The reaction Et* + H* → C2H6 (ligand's removal by adsorbed hydrogen; following C2H6 → Et* + H*) on bare Ta(110) surface (cell cross-section 1.23 nm² parallel to the surface) was studied in r²SCAN+rVV10, where its Bader partial charge of the reacting hydrogen atom at the transition state equals -0.15 e.